rev-vdW-DF2 predicts that Os grown pseudomorphically on Mo(110) (remark: the same calculation in r2SCAN+rVV10 missed its lab check on wetting) has an energy per atom to add monolayer 1 from the unstrained bulk metal (negative if it wets) of 0.26 eV, an energy per atom to add monolayer 2 from the unstrained bulk metal of 0.57 eV, an energy per atom to add monolayer 3 from the unstrained bulk metal of 0.40 eV, a change in surface energy from the first monolayer, against the bulk metal of 0.59 J/m², a binding energy per atom of the first monolayer against free atoms (positive if bound) of 8.45 eV and an energy per atom to bury the first monolayer under the substrate's top layer of 0.29 eV. LAK ΔSCF on r2SCAN geometries gives an O atom (neighbours Zn at 1.96 Å (which has 4 O), Zn at 1.98 Å (4 O), In at 2.17 Å (5 O), In at 2.35 Å (6 O); 2.43 Å from the defect) at interstitial H (charge -1; as H on metal; nearest metals Zn at 1.6 Å, In at 1.9 Å, Zn at 2.4 Å, Zn at 2.7 Å and In at 2.8 Å) in a-InZnO (In:Zn = 1:1) (remark: not checked against measurements; a learned potential made the glass; usually not the lowest form at this charge; without the cell's charged background, about 0.2 eV higher per unit of positive charge) a core-level O 1s binding-energy shift (relative to its element's mean in the defect-free film) of -0.14 eV. r2SCAN on HSE06 geometries predicts that a defect pair of a substitutional B impurity and the Mn interstitial in c-silicon (charge +1, spin 5/2, about C3v symmetry, nucleus: Si with 4 Si at 2.36 to 2.42 Å and 1 Mn at 2.82 Å, 2.82 Å from the atom with the most spin, mean of 3 alike) has a net spin on the atom (in its Voronoi cell) of 0.042 electrons. optB88-vdW//rev-vdW-DF2 predicts that CCCHCHCHCHCHO(ads) on Cu(111) (remark: the same calculation in rev-vdW-DF2 missed its lab check) has a formation energy (against CH4(g), H2O(g) and H2(g)) of 9.82 eV.